Q: What does r2SCAN+rVV10 give for initially bare Ru(0001), after adsorbing 11.9 O per nm² (0.76 nm² cell) (remark: from a provisional projection)?
A: The mean O-Ru ICOHP (added O bonded to 3 Ru, in an hcp hollow) is -3.54 eV and the mean O-Ru bond order ICOBI (added O bonded to 3 Ru, in an hcp hollow) is 0.49.